Mg2SnGeN4 (space group I-42m, #121) was studied in DFT-r2SCAN, where its density ρ equals 4.83 g/cm3, its E_hull (compound itself excluded from the hull) equals 54 meV atom⁻¹ and its energy of cohesion equals 4.28 eV per atom.

Within DFT-r2SCAN, Ba2Ta2O7 (space group Fd-3m) is found to have a density ρ of 7.69 g/cm3, an E_hull (compound itself excluded from the hull) of 159 meV atom⁻¹ and an energy of cohesion of 6.77 eV per atom.

Ti8Nb (space group C2/m) was studied in DFT-r2SCAN, where its density ρ equals 5.02 g/cm3, its E_hull (compound itself excluded from the hull) equals 31 meV atom⁻¹, its energy of cohesion equals 4.85 eV per atom and its D(EF) equals 0.76 per eV per atom.

Within DFT-r2SCAN, Ba3NiSb2O9 (space group P-3m1, #164) is found to have a density ρ of 7.00 g/cm3, an E_hull (compound itself excluded from the hull) of -24 meV atom⁻¹ and an energy of cohesion of 5.01 eV per atom. Measurements on Ba3NiSb2O9 (hexagonal elpasolite, P63mc) find a density of 6.64 g/cm³.

Within r2SCAN+rVV10, cryolite-type Na3InF6 is found to have a density ρ of 3.83 g/cm3, an E_hull (compound itself excluded from the hull) of -18 meV atom⁻¹ and an energy of cohesion of 4.10 eV per atom.

Within SCAN, MgO is found to have a density ρ of 3.65 g/cm3. Measurements on MgO (Fm-3m) find a density of 3.56 g/cm³ (periclase, listed as specific gravity).

Within DFT-r2SCAN, Mg2TeO5 (space group Cmcm, #63) is found to have a density ρ of 4.37 g/cm3, an E_hull (compound itself excluded from the hull) of 44 meV atom⁻¹ and an energy of cohesion of 4.57 eV per atom.

Within DFT-r2SCAN, ScMg2Zn (space group F-43m, #216) is found to have a density ρ of 3.38 g/cm3, an E_hull (compound itself excluded from the hull) of 57 meV atom⁻¹, an energy of cohesion of 2.37 eV per atom and a D(EF) of 0.42 per eV per atom.

LiCN (space group Pnma, #62) was studied in DFT-r2SCAN, where its density ρ equals 1.05 g/cm3, its E_hull (compound itself excluded from the hull) equals 308 meV atom⁻¹ and its energy of cohesion equals 4.99 eV per atom. In experiments on LiCN (Pnma), the density is 1.0755 g/cm³ (orthorhombic).

Within DFT-r2SCAN, Hf4Os5Al (space group P4/mmm) is found to have a density ρ of 17.14 g/cm3, an E_hull (compound itself excluded from the hull) of 9 meV atom⁻¹, an energy of cohesion of 7.67 eV per atom and a D(EF) of 0.18 per eV per atom.

K3B6O10Br (space group R3m, #160) was studied in r2SCAN+rVV10, where its density ρ equals 2.73 g/cm3, its E_hull (compound itself excluded from the hull) equals -12 meV atom⁻¹ and its energy of cohesion equals 6.10 eV per atom.

Within DFT-r2SCAN, In2Ga4O9 (space group P-1, #2) is found to have a density ρ of 6.17 g/cm3, an E_hull (compound itself excluded from the hull) of 15 meV atom⁻¹ and an energy of cohesion of 4.78 eV per atom.